First-principles data

compound	symmetry	functional	surface formation energy [J/m2]
(130)-oriented LaLuSe3 surface	Cmcm, #63	r²SCAN+rVV10	0.72